crystal	space group	method	average hole effective mass [m0]	conduction-band density of states effective mass [m0]	electron effective mass in the lightest direction [m0]	heaviest principal electron mass [m0]	vertical energy gap from the conduction band edge to the next band up [eV]	DOS effective mass md* for holes [m0]
CuInSi2As4	I-4	a calculation of effective masses (r2SCAN on HSE06's structure, without spin-orbit coupling)	0.41	0.32	0.16	0.24	0.48	0.51